DFT results

With TASK, we obtain for interstitial H near the Si(001)/Si3N4 interface (0.3 Å into the Si from interface 2, bonded to 1 N at charge +1, bonded to 1 Si at charge -1) (remark: one site in one model; the same calculation in HSE06 missed its lab check) a +1/-1 trap level above the silicon valence band edge of 0.25 eV.